First-principles data

r2SCAN meta-GGA gives Sn2RuSc (space group Pbam) a volumetric mass density of 7.98 g/cc, an energy relative to competing phases of 17 meV atom⁻¹, an atomization energy per atom of 4.69 eV atom⁻¹ and a density of states at the Fermi level of 0.52 per eV per atom.